DFT results

Q: What does RPA@PBEsol give for Heusler MnCo2Sb in Fm-3m (remark: doubtful: it includes the strain energy of another functional's geometry)?
A: The E_f is -0.14 eV atom⁻¹.

Q: What does PBEsol give for orthorhombic Sn2F3I in Cmcm?
A: The E_f is -1.88 eV atom⁻¹.